First-principles data

NbTaO₅ in P2/m, #10, neutral Ta antisite on the Nb site, vs. pure elements, 28 atoms/cell; OFR2 (remark: doubtful: it includes the strain energy of another functional's geometry); E_f -0.58 eV
Hf₄GeSi in P4/mcc, #124, (101) face, t_film = 10.2 Å; r2SCAN+rVV10+SOC; density of states within about 0.2 eV of the Fermi energy 0.556 states/eV per atom
Mo₁₁W in Immm, #71, neutral vacancy on the Mo sublattice (site 1 of 5), supercell of 24 atoms, under tungsten-rich conditions; hybrid DFT (HSE06) (remark: doubtful: it includes the strain energy of another functional's geometry); E_f 3.96 eV
Ba2SmCu3O6 in P4/mmm, (101) surface, 3.7 Å film; DFT-PBEsol; WF 3.88 eV
HgSn₂Pb₂S₅ in Cm, #8, (010) face, t_film = 6.2 Å; hybrid DFT (HSE06); specific surface energy 0.26 J/m^2
Ca₄Sr₃Ba₂ in C2/m, #12, neutral vacancy on the Sr sublattice (next to 3 Ba, 7 Ca and 2 Sr), vs. pure elements, 36 atoms/cell; DFT (r2SCAN); E_f 1.07 eV
Cu₂Pd₅Hf in C2/m, #12, neutral vacancy on the Cu sublattice, 32-atom simulation cell; optPBE-vdW; density of states within about 0.4 eV of the Fermi energy 0.291 states/eV per atom
Bi₂Si₂O₇ in C2/m, #12; TPSS; formation energy -2.17 eV/atom
Ni₆Pt₂Fe in C2/m, #12; SevenNet-0 (machine-learned potential); formation energy 0.02 eV/atom
ZrHf₂ScN₄ in P2/m, #10, neutral Hf antisite on the Sc site, 32-atom simulation cell; hybrid DFT (HSE06); density of states within about 0.4 eV of the Fermi energy 0.249 states/eV per atom
CuRuYLa in F-43m, #216, (110) face, t_film = 7.3 Å; HSEsol+SOC (remark: doubtful: it includes the strain energy of another functional's geometry); specific surface energy 1.19 J/m^2
ReSeTe in F-43m, #216, (001) face, t_film = 15.3 Å; HSE03+SOC; WF 4.66 eV
InTi₅ in P-62m, #189, (10-10) face, t_film = 13.1 Å; r2SCAN+SOC; WF 3.08 eV
W₈Ta in I4/mmm, #139, neutral Ta antisite on the W site (next to 8 W), 27-atom simulation cell; DFT (LDA) (remark: doubtful); density of states within about 0.4 eV of the Fermi energy 0.447 states/eV per atom
AlB₂N₃ in Pm, #6; hybrid DFT (HSE06); calculated maximum gap around the Fermi energy 4.560 eV; calculated highest occupied to lowest unoccupied eigenvalue gap 4.560 eV
Ir₅Ta₃ in Cmmm, #65, neutral vacancy on the Ir sublattice (site 2 of 3), 32-atom simulation cell; hybrid DFT (HSE06); density of states within about 0.4 eV of the Fermi energy 0.463 states/eV per atom
SnBa₂Ge in Amm2, #38, (010) face, t_film = 5.2 Å; MGGAC; IP 1.79 eV
Cr₃Nb₄ in P6/mmm, #191; DFT (r2SCAN); calculated energy band gap 0.00 eV
ZrLaSi in P4/nmm, #129, (100) face, t_film = 4.3 Å; AM05; WF 1.65 eV
BiAl₂Pd₉ in P4/mmm, #123, neutral vacancy on the Pd sublattice (site 1 of 4), 48-atom simulation cell; DFT (r2SCAN); average displacement of first-nearest-neighbor atoms away from the defect site -0.038 angstrom; max. displacement of host atoms 0.070 angstrom
Tl₂NaKO₂ in Cm, #8, (010) face, t_film = 3.5 Å; WC; calculated energy band gap 2.15 eV
Mg₇YC₈N₁₆ in C2/m, #12, middle dopant pair; HISS (remark: doubtful); calculated maximum gap around the Fermi energy 2.574 eV
YGeBi in Cmcm, #63, (001) face, t_film = 10.4 Å; hybrid DFT (HSE06); WF 4.11 eV
GaNiLa in P6₃/mmc, #194, (11-20) face, t_film = 4.3 Å; DFT-PBEsol; calculated energy band gap 0.00 eV
Nb₂PdS₆ in C2/m, #12, Cl replacing S (site 1 of 3), substituted fraction x = 1/18; DFT (LDA) (remark: doubtful: it includes the strain energy of another functional's geometry); substitution energy E_sub -0.34 eV
CsNaLaRuO6 in F-43m; N12; cell volume per atom 15.3 Å^3/atom
Ti3Ta2Nb2N7 in Cm, neutral N vacancy (next to 3 Nb, 2 Ta and 1 Ti), 42-atom cell, from the pure elements; DFT (r2SCAN); E_f 4.10 eV
Pt₄CaGe₂ in P4₂/mnm, #136, neutral Pt antisite on the Ge site, vs. pure elements, 28 atoms/cell; DFT (r2SCAN); E_f 1.22 eV
NbRh2Zn in I4/mmm, (100) surface, 4.0 Å film; hybrid DFT (HSE06); WF 4.58 eV
Pb₄SSe₃ in Pmm2, #25; hybrid DFT (HSE06); calculated maximum gap around the Fermi energy 0.671 eV; calculated highest occupied to lowest unoccupied eigenvalue gap 0.671 eV
SnRu₆Hf₅ in Immm, #71, (001) face, t_film = 20.4 Å; optB88-vdW; density of states within about 0.2 eV of the Fermi energy 0.390 states/eV per atom
TiSi₄C₅ in Cm, #8; hybrid DFT (HSE06); calculated maximum gap around the Fermi energy 2.258 eV; calculated highest occupied to lowest unoccupied eigenvalue gap 2.258 eV